Computed values

InAgSe2 [P4/nmm], neutral vacancy on the Ag sublattice (VAg), supercell of 32 atoms
functional: PBEsol
average DOS within approximately ±0.4 eV of the Fermi level: 0.329 states/eV per atom

ordered Mg0.4Zn0.6O [R3m]
functional: PBE+D3(BJ)
remark: doubtful: it includes the strain energy of another functional's geometry
formation energy from the elements: -1.90 eV per atom

GdPd2P2 [I4/mmm], (100) surface, 8.2 Å film
functional: PBE+U
highest spin moment of any atom: 6.968 μ_B

ordered Ge0.5Si0.5O2(001) slab [P21], film thickness 14.1 Å
functional: r²SCAN
electron affinity χ: 4.89 eV